Simulation summary

When thermal ALD of Ru on Ru(0001) from RuO4, then HI, then H2 (doses: 10 Pa for 2 s then 100 Pa for 10 s then 100 Pa for 10 s, with 5 s purges) is calculated with a mean-field microkinetic model on rev-vdW-DF2 (worse than guessing on published processes) (remark: this model missed its lab check; the precursor may go on decomposing, so the real window may end far lower; the film may be impure; by-products leave only because the model's crowding weakens their binding), the lowest temperature of the ALD window (scanned from 50 to 400 °C) is 125 °C and the highest temperature of the ALD window (scanned from 50 to 400 °C) is 400 °C.